manganese iron telluride (MnFe<sub>3</sub>Te<sub>4</sub>) (space group P-43m) by hybrid DFT (HSE06) (remark: not the ground state; doubtful: it includes the strain energy of another functional's geometry) -> heat of formation 0.15 eV/atom